First-principles data

WAlSe2S2 (Cmmm)
functional: SOGGA
remark: doubtful: the cell and its end members may not have kept one structure
energy of mixing from WAlS4 and WAlSe4 in the Cmmm structure: -24.58 meV/atom